DFT results

Within DFT-PBE, tungsten trisulphide [P-421m] is found to have an energy relative to the P6/mmm phase of -179.8 meV/atom.